EV93 gives Na substituting for Ca in CaFePN (P4/nmm) (1 in 8) an electronic DOS in a window of about ±0.4 eV centered on the Fermi energy of 0.334 states/eV per atom.
SevenNet-l3i5 (machine-learned potential) gives the Co4Cu(110) surface (I4/m) (t_film = 11.7 Å) a γ_surf of 2.71 J/m².
optPBE-vdW predicts that IrPdGe2 (Pmn21) has an electronic DOS in a window of about ±0.4 eV centered on the Fermi energy of 0.252 states/eV per atom.
PET-OMat-S (machine-learned potential) gives As substituting for Te (next to 4 Cd) in PbCd3Se2Te2 (Cm) (1 in 8) an energy of substitution of 1.12 eV.
HSE06 gives the (11-20) surface of CsY2TlSe4 (P-6m2) (6.2 Å film) a theoretical direct band gap of 2.391 eV.
HSE06 gives neutral Sr_i in Ba3SrPt3 (R-3) (calculated in a cell of 28 atoms) an electronic DOS in a window of about ±0.4 eV centered on the Fermi energy of 0.412 states/eV per atom.
PBEsol predicts that the CrAg8(001) surface (I4/mmm) (t_film = 8.1 Å) has a work function of 4.31 eV.
HSE06 gives a film with its surfaces parallel to the (110) planes of lithium chloride (about 12 Å thick, with copper in place of the outermost lithium) a theoretical direct band gap of 4.426 eV.
HSE06 predicts that MgZn2S3 (Cm) has a theoretical widest DOS gap near the Fermi level EF of 3.714 eV and a theoretical HOMO-LUMO energy gap ΔEHL of 3.714 eV.
LDA+SOC predicts that the NpAsTe(100) surface (P4/nmm) (t_film = 4.1 Å) has a work function of 4.82 eV.
TM predicts that Cu substituting for Pd (4-fold site) in Pd3Te4 (I41/amd) (1 in 12) (remark: doubtful: it includes the strain energy of another functional's geometry) has an energy of substitution of 0.56 eV.
HISS gives the GaAlS3(010) surface (Pnma) (t_film = 7.1 Å) an EA of 3.50 eV.